First-principles data

crystal & case & theory & remark & result \\
\hline
interstitial H in loosely packed, low-density amorphous InGaZnO4 (5.53 g/cm³) & number of atoms: 168, sample index: 7 & DD-PBE0 + transition-state theory with r2SCAN prefactors & a learned potential made the glass; the activation energy is too high, to judge by measurements & log10 of the defect's diffusivity in cm²/s (charge +1, at 100 °C) -17.4; log10 of the defect's diffusivity in cm²/s (charge +1, at 200 °C) -14.0; log10 of the defect's diffusivity in cm²/s (charge +1, at 300 °C) -11.8; log10 of the defect's diffusivity in cm²/s (charge +1, at 400 °C) -10.2 \\
H_i in a-Ga-Zn-O (Ga:Zn = 5:1) & number of atoms: 174, sample index: 2 & HSE06 + transition-state theory with r2SCAN prefactors & a learned potential made the glass; the activation energy is too high, to judge by measurements & log10 of the defect's diffusivity in cm²/s (at 100 °C, Fermi level at the conduction band minimum, with trapping at charge -1) -15.7; log10 of the defect's diffusivity in cm²/s (at 200 °C, Fermi level at the conduction band minimum, with trapping at charge -1) -12.8; log10 of the defect's diffusivity in cm²/s (at 300 °C, Fermi level at the conduction band minimum, with trapping at charge -1) -10.9; log10 of the defect's diffusivity in cm²/s (at 400 °C, Fermi level at the conduction band minimum, with trapping at charge -1) -9.6 \\
V_O defect in amorphous Ga-Zn oxide, Ga/Zn = 1/5 & number of atoms: 150, sample index: 3 & HSE06 + transition-state theory with r2SCAN prefactors & a learned potential made the glass; not checked against measurements & log10 of the defect's diffusivity in cm²/s (charge +2, at 100 °C) -26.0; log10 of the defect's diffusivity in cm²/s (charge +2, at 200 °C) -20.9; log10 of the defect's diffusivity in cm²/s (charge +2, at 300 °C) -17.6; log10 of the defect's diffusivity in cm²/s (charge +2, at 400 °C) -15.3 \\
oxygen vacancy (V_O) in amorphous indium gallium zinc oxide with In:Ga:Zn = 3:2:1 & number of atoms: 174, sample index: 5 & DD-PBE0 + transition-state theory with r2SCAN prefactors & a learned potential made the glass; not checked against measurements & log10 of the defect's diffusivity in cm²/s (at 100 °C, Fermi level at the conduction band minimum, with trapping at charge 0) -26.0; log10 of the defect's diffusivity in cm²/s (at 200 °C, Fermi level at the conduction band minimum, with trapping at charge 0) -20.6; log10 of the defect's diffusivity in cm²/s (at 300 °C, Fermi level at the conduction band minimum, with trapping at charge 0) -17.0; log10 of the defect's diffusivity in cm²/s (at 400 °C, Fermi level at the conduction band minimum, with trapping at charge 0) -14.5 \\
interstitial H in amorphous Ga-Zn oxide (Ga:Zn = 1:2) & 156-atom sample no. 3 & HSE06 (relaxed in HSE06) + transition-state theory with r2SCAN prefactors & a learned potential made the glass; the activation energy is too high, to judge by measurements & log10 of the defect's diffusivity in cm²/s (charge +1, at 100 °C) -18.8; log10 of the defect's diffusivity in cm²/s (charge +1, at 200 °C) -14.8; log10 of the defect's diffusivity in cm²/s (charge +1, at 300 °C) -12.3; log10 of the defect's diffusivity in cm²/s (charge +1, at 400 °C) -10.6 \\
H_i in a-In-Ga-O (In:Ga = 1:5) & mean over samples & DD-PBE0 + transition-state theory with r2SCAN prefactors & a learned potential made the glass; the activation energy is too high, to judge by measurements & log10 of the defect's diffusivity in cm²/s (at 100 °C, Fermi level at the conduction band minimum, with trapping at charge -1) -24.3; log10 of the defect's diffusivity in cm²/s (at 200 °C, Fermi level at the conduction band minimum, with trapping at charge -1) -19.4; log10 of the defect's diffusivity in cm²/s (at 300 °C, Fermi level at the conduction band minimum, with trapping at charge -1) -16.2; log10 of the defect's diffusivity in cm²/s (at 400 °C, Fermi level at the conduction band minimum, with trapping at charge -1) -13.9 \\
interstitial H in amorphous In-Zn oxide (In:Zn = 1:2) & 156-atom sample no. 7 & r2SCAN + transition-state theory & a learned potential made the glass; the activation energy is too high, to judge by measurements; a lower path may be missing & log10 of the defect's diffusivity in cm²/s (charge +1, at 100 °C) -17.2; log10 of the defect's diffusivity in cm²/s (charge +1, at 200 °C) -13.8; log10 of the defect's diffusivity in cm²/s (charge +1, at 300 °C) -11.6; log10 of the defect's diffusivity in cm²/s (charge +1, at 400 °C) -10.0 \\
hydrogen interstitial (H_i) in amorphous Ga2O3 & number of atoms: 180, sample index: 1 & HSE06 + transition-state theory with r2SCAN prefactors & a learned potential made the glass; the activation energy is too high, to judge by measurements & log10 of the defect's diffusivity in cm²/s (charge +1, at 100 °C) -19.9; log10 of the defect's diffusivity in cm²/s (charge +1, at 200 °C) -15.7; log10 of the defect's diffusivity in cm²/s (charge +1, at 300 °C) -13.0; log10 of the defect's diffusivity in cm²/s (charge +1, at 400 °C) -11.1 \\